First-principles data

r²SCAN on r²SCAN+rVV10 geometries gives the reaction Ta-O + NH3 → Ta-NH2 + H-O of one molecule with one Ta-O bond in Ta2O5 (amorphous) (one representative site, d(Ta–O) = 2.02 Å, ∠Ta–O–Ta = 167°, attacked Ta bound to 6 O, leaving O to 2 Ta) (remark: the same calculation in r2SCAN+rVV10 missed its lab check on reaction energies; a learned potential made the glass; other bonds change too; the search is unsure in glasses with a metal; the attacked bond doesn't fully break) a ΔE_r with respect to the isolated gas molecule and the empty glass host (exothermic if < 0) of 1.10 eV.
RPBE//rev-vdW-DF2 predicts that CCCCC* → CCCC* + C* on Al-terminated γ-TiAl(110) (remark: not checked against measurements) has a reaction energy with each species adsorbed separately of 0.53 eV.
rev-vdW-DF2 gives the fragmentation of a C6 chain adsorbed on Mo(321) into 2 surface-bound CCC species (chain-C6: a chain of bare carbon atoms) (remark: not checked against measurements) a reaction energy with each species adsorbed separately of -0.46 eV.
RPBE//rev-vdW-DF2 predicts that the reaction AlH(N(CH3)2)2* → Al(N(CH3)2)2* + H* on Al-terminated RuAl(100) (remark: this method puts whole depositions too far uphill) has a reaction energy with each species adsorbed separately of 0.86 eV.
r²SCAN+rVV10//rev-vdW-DF2 predicts that the reaction AlH(CH3)2Cl* → Al(CH3)2Cl* + H* on Al/Sc-terminated Al3Sc(111) (remark: this method puts whole depositions too far uphill) has a reaction energy with each species adsorbed separately of -0.27 eV.
rev-vdW-DF2//r²SCAN+rVV10 gives the reaction AlMe3 → C3H8Al* + H* (by C-H scission; AlMe3 = trimethylaluminium) at a full inhibitor layer of butanethiol (bound by BuSH → C4H9S* + ½ H2; 6.1 per nm²), less one molecule per cell, on bare Cu(111) surface (cell footprint 1.48 nm²) (remark: not checked against measurements) a final-state energy with products adsorbed, relative to reactants at infinite separation of -0.02 eV.
optB88-vdW//r²SCAN+rVV10 predicts that the reaction MoO2Cl2 → MoO2Cl2* (between the inhibitors) at a full inhibitor layer of ethanol (bound by EtOH → C2H5O* + ½ H2; 5.7 per nm²), less one molecule per cell, on bare Ru(0001) surface (cell footprint 1.57 nm²) (remark: not checked against measurements; the inhibitors move aside, over an unknown barrier) has a final-state energy with products adsorbed, relative to reactants at infinite separation of -2.12 eV.
r²SCAN+rVV10//rev-vdW-DF2 predicts that the reaction AlH2(EtCp)* → AlH(EtCp)* + H* on Al/Ni-terminated NiAl(110) (remark: this method puts whole depositions too far uphill) has a reaction energy with each species adsorbed separately of -0.13 eV.
optB88-vdW//rev-vdW-DF2 gives the reaction SiF* + H* → HF* + Si* on Mo/Si-terminated tetragonal MoSi2(110) (remark: not checked against measurements) a reaction energy with each species adsorbed separately of 1.09 eV.
RPBE//rev-vdW-DF2 predicts that loss of one H atom from adsorbed NH2 to the surface, forming NH* and H*, on Si-terminated NiSi2(111) (remark: not checked against measurements) has a reaction energy with each species adsorbed separately of 1.01 eV.
r²SCAN+rVV10//rev-vdW-DF2 predicts that Br–H bond scission of HBr* to Br* + H* over the Si termination of tetragonal WSi2(112) (remark: not checked against measurements) has a reaction energy with each species adsorbed separately of -2.10 eV.
rev-vdW-DF2//r²SCAN+rVV10 predicts that the reaction [C5H7O2]* + MoO2Cl2 → Cl* + [C5H7O2]MoO2Cl* at a full inhibitor layer of acetylacetone (enol) (bound by Hacac + OH* → C5H7O2* + H2O; 0.7 per nm²) on methylated a-SiO2 representing SiOCH, with surface densities of 2.8 nm⁻² for Si-CH3 and 1.4 nm⁻² for OH (cell footprint 1.45 nm²) (remark: not checked against measurements; one patch of a glass that a learned potential made; the slab may have a lower form) has a final-state energy with products adsorbed, relative to reactants at infinite separation of 0.95 eV.
rev-vdW-DF2//r²SCAN+rVV10 predicts that the reaction O-H* + Hf(NMe2)4 → O-Hf(NMe2)3* + HNMe2 (Hf(NMe2)4 = tetrakis(dimethylamido)hafnium) at a full inhibitor layer of (dimethylamino)trimethylsilane (bound by SiMe3(NMe2) + H* → SiC3H9* + C2H7N; 2.5 per nm²), less one molecule per cell, on amorphous HfO2 with 6.7 OH per nm² (1.19 nm² cell) (remark: not checked against measurements; one patch of a glass that a learned potential made) has a final-state energy with products adsorbed, relative to reactants at infinite separation of -1.00 eV and an overall reaction energy, separated reactants to separated products of -1.15 eV.
HSE06-D3(BJ)//r²SCAN+rVV10 gives the reaction N-H* + Ru(cymene)(chd) → N-Ru(cymene)(chd·H)* (Ru(cymene)(chd) = (1,3-cyclohexadiene)(p-cymene)ruthenium) on a-Si3N4 with 4.3 NH2/nm² and 4.3 NH/nm² (cell footprint 1.16 nm²) (remark: not checked against measurements; its edge-sharing tetrahedra may be unusually reactive; one patch of a glass that a learned potential made; the slab has a lower form) a final-state energy with products adsorbed, relative to reactants at infinite separation of -0.24 eV.
RPBE//rev-vdW-DF2 predicts that the reaction TiF4* + Al* → TiF3* + AlF* on Al-terminated Al3Ti(110) (remark: this method puts whole depositions too far uphill) has a reaction energy with each species adsorbed separately of 0.37 eV.
optB88-vdW//r²SCAN+rVV10 predicts that the reaction H2 → H* + H* on clean RuO2(110) surface (cell footprint 1.18 nm²) (remark: not checked against measurements; its electronic state is in doubt; r2SCAN+rVV10's magnetism here may be an artefact) has a final-state energy with products adsorbed, relative to reactants at infinite separation of -0.93 eV.
RPBE//rev-vdW-DF2 gives the reaction CF2O* → CFO* + F* on Ir(211) (remark: not checked against measurements) a reaction energy with each species adsorbed separately of -1.10 eV.
r²SCAN+rVV10//rev-vdW-DF2 predicts that Ti(NH3)Br* → Ti(NH2)Br* + H* on N/Ti-terminated TiN(100) (remark: this method puts whole depositions too far uphill) has a reaction energy with each species adsorbed separately of -0.98 eV.
RPBE//rev-vdW-DF2 predicts that the decomposition of CH2CH* into CH2C* and H* over Si/Ti-terminated TiSi2(131) in the C54 phase (lattice constants ordered a < b < c) (remark: not checked against measurements) has a reaction energy with each species adsorbed separately of 0.25 eV.
rev-vdW-DF2//r²SCAN+rVV10 predicts that the reaction SiH3(g) + Cl* → SiH3Cl(g) (abstraction by a radical) at a surface Si atom that is rebonded to a step on Cl-covered Si(001)-2×1 with rebonded SB steps (cell cross-section 4.73 nm² parallel to the surface) (remark: not checked against measurements) has a reaction energy ΔE, separated reactants → separated products of -0.49 eV, a reaction energy ΔE, separated reactants → adsorbed products (before desorption) of -0.87 eV and a desorption energy of the gaseous product of 0.37 eV.
optB88-vdW//rev-vdW-DF2 predicts that the reaction HN(CH3)2* → N(CH3)2* + H* on Si-terminated HfSi(210) (axes b < c < a) (remark: not checked against measurements) has a reaction energy with each species adsorbed separately of 0.38 eV.
optB88-vdW//rev-vdW-DF2 predicts that dissociation of adsorbed AlH2(N(CH3)3) into adsorbed AlH(N(CH3)3) and an adsorbed H atom on the Al-terminated (110) surface of Al3Ta (remark: this method puts whole depositions too far uphill) has a reaction energy with each species adsorbed separately of 0.64 eV.
r²SCAN+rVV10//rev-vdW-DF2 gives C6* (chain) → CCCC* + C2* on Rh(211) (chain-C6: a chain of bare carbon atoms) (remark: not checked against measurements; the slab's lower magnetic state isn't used) a reaction energy with each species adsorbed separately of -0.84 eV.
optB88-vdW//r²SCAN+rVV10 predicts that the reaction [C6H6N]* + TiCl4 → Cl* + [C6H6N]TiCl3 at a full inhibitor layer of aniline (bound by aniline + OH* → C6H6N* + H2O; 2.7 per nm²) on amorphous TiO2 with 4.1 OH/nm² (cell footprint 1.46 nm²) (remark: not checked against measurements; in the adsorbed product the ligand only bridges to the surface; one patch of a glass that a learned potential made) has a final-state energy with products adsorbed, relative to reactants at infinite separation of -1.20 eV.
rev-vdW-DF2 gives the reaction Ni(dmap)2* → Ni(dmap)* + dmap* on Ni-terminated δ-Ni2Si(100) (axes b < a < c) (dmap: 1-dimethylamino-2-propoxide) (remark: this method puts whole depositions too far uphill) a reaction energy with each species adsorbed separately of -1.80 eV.
optB88-vdW//rev-vdW-DF2 predicts that CH3N(C)CHCN(CH2)CH3(ads) → CH3N(C)CHCN(CH)CH3(ads) + H(ads) on the Co(0001) surface (remark: not checked against measurements) has a reaction energy with each species adsorbed separately of -0.14 eV.
RPBE//rev-vdW-DF2 predicts that CH2NH* → CHNH* + H* on Al/Co-terminated CoAl(110) (remark: not checked against measurements) has a reaction energy with each species adsorbed separately of -0.49 eV.
HSE06-D3(BJ)//r²SCAN+rVV10 gives the reaction O-H* + MoCl5 → O-MoCl4* + HCl at a full inhibitor layer of acetylacetone (enol) (bound by Hacac + OH* → C5H7O2* + H2O; 3.0 per nm²) on hydroxylated m-ZrO2(-111) with 4.5 × 10¹⁴ bridging OH/cm² (cell footprint 1.33 nm²) (remark: not checked against measurements) an overall reaction energy, separated reactants to separated products of -0.18 eV.
r²SCAN+rVV10 predicts that the reaction Si-O + H2O → Si-OH + H-O of one molecule with one Si-O bond in Zn2SiO4 (amorphous) (at a representative 1.66 Å Si–O bond, with the attacked Si coordinated by 4 O, and the leaving O by 2 Si and 1 Zn at 120° and 121° to that bond) (remark: this method missed its lab check on reaction energies; a learned potential made the glass; other bonds change too; the search is unsure in glasses with a metal; includes a lasting rearrangement of the glass) has a ΔE_r with respect to the isolated gas molecule and the empty glass host (exothermic if < 0) of 0.56 eV.
HSE06-D3(BJ)//r²SCAN+rVV10 predicts that the reaction SiH3* + H* → SiH2* + H2(g) (elimination from an adsorbed fragment; the group's H leaves with the other site's H) at the two atoms of one dimer (Ge-SiH3 and Ge-H) on Si(001)-(2×1):H surface, apart from the reacting sites (cell cross-section 2.36 nm² parallel to the surface) (remark: not checked against measurements) has a reaction energy to the separated products at the best site found of 1.27 eV.
r²SCAN+rVV10 predicts that the reaction Si-N + H2O → Si-OH + H-N of one molecule with one Si-N bond in amorphous Si36N22C28H54 (SiCN:H, [H] = 39 at.%) (average of 3 typical bonds) (remark: this method missed its lab check on reaction energies; the glass is a bond-switching model; at some sites the attacked bond doesn't fully break) has a ΔE_r with respect to the isolated gas molecule and the empty glass host (exothermic if < 0) of 0.56 eV.
r²SCAN+rVV10//rev-vdW-DF2 gives Mo((CH3)3CNH)(NH3)* dissociation to Mo(NH3)* + (CH3)3CNH* on β-Mo2N(001) (Mo/N-terminated) (remark: this method puts whole depositions too far uphill) a reaction energy with each species adsorbed separately of 0.28 eV.